Simulation summary

crystal & case & theory & remark & result \\
\hline
diffusion of the Si self-interstitial along the coincidence interface of Si-terminated NiSi2(111) with N-terminated TiN(111) & commensurate 7:12 interface supercell, rotated 10.9°, TiN strained -2.8%/-2.8% & RPBE & the same calculation in r2SCAN missed its lab check; an idealized interface; the defect's lowest form includes an antisite, and might come apart & migration barrier in the easiest direction minus the bulk's 0.35 eV; migration barrier in the easiest direction minus the bulk's, plus the segregation energy -2.98 eV \\
ZrCp(NMe2)3 adsorbed on bare monoclinic HfO2(001) & adsorbed as the whole molecule, 0.95 per square nanometre & ωB97M-V//r2SCAN+rVV10 & not checked against measurements; partly dissociated, with a bond stretched by over 18%; the surface is metastable, as it has a lower form; a bond of the surface opens & adsorption energy (negative if bound) -4.63 eV \\